DFT results

Formula & Space group & Method & Result \\
\hline
cubic perovskite LiBaH₃ & - & PBE0@PBE & calculated energy gap 3.85 eV \\
BaSnTi₂O₆ & P4/mmm & HSEsol & calculated energy gap 2.41 eV \\
CsRb2Fe3F9 & P63/mmc & PBE+U & net magnetization 0.00 μB per atom \\
InGaP2 & P3m1 & DFT (PBEsol) & lowest Γ-point phonon frequency excluding acoustic modes (imaginary reported as negative) 59.79 cm^-1 \\